DFT results

transition-state theory on RPBE run on one Pt adatom at the A step of Co(0001), the step with a square microfacet (remark: the same calculation in r2SCAN+rVV10 missed its lab check on barriers) finished: jump rate per path parallel to the step at its foot, 25 °C = 3300 s⁻¹, jump rate per path parallel to the step at its foot, 100 °C = 200000 s⁻¹, jump rate per path parallel to the step at its foot, 250 °C = 2.2e+07 s⁻¹, jump rate per path parallel to the step at its foot, 400 °C = 2.9e+08 s⁻¹